{"compound": "GeO6Si2", "space_group": "C2/c", "method": "HSE06@PBE", "theoretical band-gap energy [eV]": 5.18}